Computed values

orthorhombic EuNbO3; r²SCAN; volume dependence of the magnetic moment, ∂ln m/∂ln V: 0.17; bulk modulus (K): 184 GPa
Ag2 Ge1 S2 Se2 Sr1 (C2, monoclinic); HSE; computed minimum direct energy gap: 1.24 eV; computed band-gap energy (incl. SOC): 1.10 eV
C1 Eu1 N2 (Pnma, orthorhombic); r²SCAN shifted to the HSE06 gap; long-wavelength refractive index: 2.07; electronic contribution to the dielectric constant: 4.28; 589 nm refractive index: 2.24; birefringence in the long-wavelength limit: 0.336; optical birefringence at 589 nm: 0.340; photon energy hν at the 1 per micron onset of direct absorption: 2.65 eV
Au1 Ge2 La1 Mn1 (I-4m2, tetragonal); r²SCAN; total DOS at the Fermi energy calculated with SOC: 0.35 per eV per atom